SrMgAl in Imm2
functional: DFT-r2SCAN
field gradient Vzz (Mg): 1.91 ×10²¹ V/m²
field gradient's asymmetry (Mg): 0.15
quadrupole coupling size (Mg): 9.18 MHz
highest NQR line (Mg): 2.74 MHz
field gradient Vzz (Al): 0.97 ×10²¹ V/m²
field gradient's asymmetry (Al): 0.38

In2AsSe in P4/mmm
functional: DFT-r2SCAN
field gradient Vzz (As): 3.66 ×10²¹ V/m²
field gradient's asymmetry (As): 0.00
quadrupole coupling size (As): 27.5 MHz
highest NQR line (As): 13.8 MHz
field gradient Vzz (Se): -1.96 ×10²¹ V/m²
field gradient's asymmetry (Se): 0.00

tetragonal rubidium hexabromotellurate(IV)
functional: r²SCAN+rVV10
field gradient Vzz (Rb): -0.92 ×10²¹ V/m²
field gradient's asymmetry (Rb): 0.00
quadrupole coupling size (Rb): 2.98 MHz
highest NQR line (Rb): 1.49 MHz
field gradient Vzz (Te): 1.11 ×10²¹ V/m²
field gradient's asymmetry (Te): 0.00

Ca2CrF8 in P-1
functional: r²SCAN+U
field gradient Vzz (Ca): 2.43 ×10²¹ V/m²
field gradient's asymmetry (Ca): 0.31
quadrupole coupling size (Ca): 2.40 MHz
highest NQR line (Ca): 0.509 MHz
field gradient Vzz (Cr): -8.99 ×10²¹ V/m²
field gradient's asymmetry (Cr): 0.84

SrRhPF in P4/nmm
functional: DFT-r2SCAN
field gradient Vzz (P): -2.55 ×10²¹ V/m²
field gradient's asymmetry (P): 0.00
field gradient Vzz (F): 1.33 ×10²¹ V/m²
field gradient's asymmetry (F): 0.00

ScMg3Ag2 in Pmc21
functional: DFT-r2SCAN
field gradient Vzz (Sc): -1.95 ×10²¹ V/m²
field gradient's asymmetry (Sc): 0.79
quadrupole coupling size (Sc): 10.4 MHz
highest NQR line (Sc): 2.07 MHz

Mg2ZrRh3 in P-3m1
functional: DFT-r2SCAN
field gradient Vzz (Mg): -0.12 ×10²¹ V/m²
field gradient's asymmetry (Mg): 0.00
quadrupole coupling size (Mg): 0.564 MHz
highest NQR line (Mg): 0.169 MHz
field gradient Vzz (Zr): 2.94 ×10²¹ V/m²
field gradient's asymmetry (Zr): 0.00

Y3Cu4Sn2Si2 in Immm
functional: DFT-r2SCAN
field gradient Vzz (Cu): -2.33 ×10²¹ V/m²
field gradient's asymmetry (Cu): 0.14
quadrupole coupling size (Cu): 12.4 MHz
highest NQR line (Cu): 6.22 MHz
field gradient Vzz (Sn): 10.9 ×10²¹ V/m²
field gradient's asymmetry (Sn): 0.59

KBaGaTe3 in Cmcm
functional: r²SCAN+rVV10
field gradient Vzz (K): 0.83 ×10²¹ V/m²
field gradient's asymmetry (K): 0.81
quadrupole coupling size (K): 1.21 MHz
highest NQR line (K): 0.670 MHz
field gradient Vzz (Ba): -5.64 ×10²¹ V/m²
field gradient's asymmetry (Ba): 0.68

Ba3Pb2TeO9 in P-1
functional: DFT-r2SCAN
field gradient Vzz (Te): 3.75 ×10²¹ V/m²
field gradient's asymmetry (Te): 0.09

Sr2NiSn8 in P4/mmm
functional: DFT-r2SCAN
field gradient Vzz (Sr): 0.90 ×10²¹ V/m²
field gradient's asymmetry (Sr): 0.00
quadrupole coupling size (Sr): 6.62 MHz
highest NQR line (Sr): 1.10 MHz
field gradient Vzz (Ni): -0.54 ×10²¹ V/m²
field gradient's asymmetry (Ni): 0.00

CaSF in Cmce
functional: DFT-r2SCAN
field gradient Vzz (Ca): -1.09 ×10²¹ V/m²
field gradient's asymmetry (Ca): 0.21
quadrupole coupling size (Ca): 1.07 MHz
highest NQR line (Ca): 0.229 MHz
field gradient Vzz (S): 25.9 ×10²¹ V/m²
field gradient's asymmetry (S): 0.02